Calculations on Mg<sub>2</sub>Si<sub>2</sub>AsP<sub>3</sub> [C2, monoclinic] with r2SCAN meta-GGA yield a high-frequency dielectric constant ε<sub>∞</sub> of 7.97, an ionic dielectric constant ε<sub>ion</sub> of 2.34, a n of 2.82, a double refraction of 0.062, a sub-gap reflectivity R of 0.227 and an electronic polarizability α<sub>e</sub> of 28.6 Å³ per formula unit.

With r2SCAN meta-GGA, we obtain for BiScS<sub>3</sub> [R3c, rhombohedral] a high-frequency dielectric constant ε<sub>∞</sub> of 9.25, an ionic dielectric constant ε<sub>ion</sub> of 30.3, a n of 3.04, a double refraction of 0.099, a sub-gap reflectivity R of 0.255 and an electronic polarizability α<sub>e</sub> of 21.0 Å³ per formula unit.

With HSE06 hybrid DFT, we obtain for NiGa<sub>2</sub>GeO<sub>6</sub> [C2/c, monoclinic] a high-frequency dielectric constant ε<sub>∞</sub> of 3.74, a n of 1.93, a double refraction of 0.044, a sub-gap reflectivity R of 0.101 and an electronic polarizability α<sub>e</sub> of 11.8 Å³ per formula unit.

Calculations on TlIn<sub>5</sub>S<sub>6</sub> [P2<sub>1</sub>/m, monoclinic] with HSE06 hybrid DFT yield a high-frequency dielectric constant ε<sub>∞</sub> of 7.27, a n of 2.70, a double refraction of 0.085, a sub-gap reflectivity R of 0.211 and an electronic polarizability α<sub>e</sub> of 48.5 Å³ per formula unit.

Calculations on InRuO<sub>4</sub> [P2<sub>1</sub>/c, monoclinic] with HSE06 hybrid DFT yield a high-frequency dielectric constant ε<sub>∞</sub> of 7.61, a n of 2.76, a double refraction of 0.341, a sub-gap reflectivity R of 0.219 and an electronic polarizability α<sub>e</sub> of 11.5 Å³ per formula unit.

Calculations on PbSe<sub>2</sub> [C2/m, monoclinic] with HSE06 hybrid DFT yield a high-frequency dielectric constant ε<sub>∞</sub> of 10.1, a n of 3.18, a double refraction of 0.415, a sub-gap reflectivity R of 0.272 and an electronic polarizability α<sub>e</sub> of 16.2 Å³ per formula unit.

With r2SCAN meta-GGA, we obtain for Tm<sub>2</sub>CdS<sub>4</sub> thiospinel a high-frequency dielectric constant ε<sub>∞</sub> of 5.54, an ionic dielectric constant ε<sub>ion</sub> of 7.31, a n of 2.35, a double refraction of 0.000, a sub-gap reflectivity R of 0.163 and an electronic polarizability α<sub>e</sub> of 24.7 Å³ per formula unit.

With HSE06 hybrid DFT, we obtain for MnSb<sub>2</sub>N<sub>4</sub>H<sub>8</sub>S<sub>4</sub> [C2/c, monoclinic] a high-frequency dielectric constant ε<sub>∞</sub> of 5.11, a n of 2.26, a double refraction of 0.275, a sub-gap reflectivity R of 0.150 and an electronic polarizability α<sub>e</sub> of 34.3 Å³ per formula unit.